crystal & case & functional & remark & smallest bonded N–C distance [Å] & distance from N to its farthest bonded C neighbor [Å] & H···A distance as acceptor A in O–H···A [Å] & height relative to the topmost heavy atom of the surface before adsorption [Å] \\
\hline
α-cristobalite SiO2(101) with 2.4 OSiMe3 and 2.4 OH per nm² & N atom (in a molecule with no bond to the surface; bonded to 2 C; accepting an H bond from O) of intact adsorbed imidazole, coverage 0.61 per nm² & r2SCAN+rVV10 & one of several forms of this termination & 1.32 & 1.37 & 1.72 & -1.1 \\